DFT (r2SCAN) gives chalcopyrite copper gallium telluride a binding energy of a hydrogen-like donor of 5.5 meV, an orbital radius of a hydrogen-like donor of 96.4 Å and a static permittivity that screens a point charge of 13.6.
DFT (r2SCAN) predicts that In2GaN3 in Cmc21 has a binding energy of a hydrogen-like donor of 7.1 meV, an orbital radius of a hydrogen-like donor of 81.0 Å and a static permittivity that screens a point charge of 12.5.
r²SCAN+rVV10 gives chalcopyrite cadmium tin phosphide in I-42d a binding energy of a hydrogen-like donor of 5.8 meV, an orbital radius of a hydrogen-like donor of 93.4 Å and a static permittivity that screens a point charge of 13.2.
r²SCAN+rVV10 predicts that CdZnIn4Se4S4 in P-4 has a binding energy of a hydrogen-like donor of 28.1 meV, an orbital radius of a hydrogen-like donor of 26.8 Å and a static permittivity that screens a point charge of 9.6.
DFT (r2SCAN) gives rubidium metasilicate (Rb2SiO3) in Cmcm a binding energy of a hydrogen-like donor of 239.26 meV, an orbital radius of a hydrogen-like donor of 5.4 Å and a static permittivity that screens a point charge of 6.2.
DFT (r2SCAN) predicts that Na4Mg3CdH12 in P-1 has a binding energy of a hydrogen-like donor of 38.77 meV, an orbital radius of a hydrogen-like donor of 13.3 Å and a static permittivity that screens a point charge of 13.9.
DFT (r2SCAN) gives Cu2InGaS4 in I-42m a binding energy of a hydrogen-like donor of 16.3 meV, an orbital radius of a hydrogen-like donor of 41.2 Å and a static permittivity that screens a point charge of 10.7.
DFT (r2SCAN) predicts that CuGa2Al2Sb3Te2 in I-4m2 has a binding energy of a hydrogen-like donor of 7.6 meV, an orbital radius of a hydrogen-like donor of 73.6 Å and a static permittivity that screens a point charge of 12.9.
r²SCAN+rVV10 gives YInSe3 in Cmc21 a binding energy of a hydrogen-like donor of 75.4 meV, an orbital radius of a hydrogen-like donor of 8.7 Å and a static permittivity that screens a point charge of 10.9.
r²SCAN+rVV10 predicts that 1T-hafnium disulfide in P-3m1 has a binding energy of a hydrogen-like donor of 43.8 meV, an orbital radius of a hydrogen-like donor of 8.4 Å and a static permittivity that screens a point charge of 20.4.
r²SCAN+rVV10 gives Hg3Zn3Se4S2 in I-42d a binding energy of a hydrogen-like donor of 3.9 meV, an orbital radius of a hydrogen-like donor of 118.1 Å and a static permittivity that screens a point charge of 15.4.
r²SCAN+rVV10 predicts that Rb2HgI2Cl2 in P21/m has a binding energy of a hydrogen-like donor of 240.56 meV, an orbital radius of a hydrogen-like donor of 5.0 Å and a static permittivity that screens a point charge of 6.7.